First-principles data

When one NH3 molecule on a suspended 1H-MoS2 monolayer with a MoS₆ vacancy (one Mo plus its six S neighbours) (at the penetration transition state) is calculated with r2SCAN+rVV10 (remark: the gas bonds to the opening on its way, and may stay there; the molecule can also react with the sheet), the center-of-mass height h_COM measured from the sheet midplane is 0.01 Å, the in-plane distance from the molecule's centre of mass to the defect centre is 0.74 Å, the acute angle between the line from the molecule's N to the mean of its H and the sheet's normal is 90 degrees, the Bader net charge Q_mol on the molecule is -0.11 e, the shortest N(molecule)–Mo(sheet) distance is 2.29 Å and the shortest H(molecule)–Mo(sheet) distance is 2.29 Å.